Crystal; Space group; Case; Functional; Remark; Result
InTeH; P1, #1; Zr_In center (site 2 of 2), 1 in every 8 substituted; HSE06+D3(BJ); doubtful; theoretical maximum gap around the Fermi energy 0.690 eV
In5Al2As4Sb3; Cm, #8; -; PBEsol0; -; "theoretical maximum gap around the Fermi energy 0.821 eV; theoretical occupied-unoccupied gap 0.821 eV"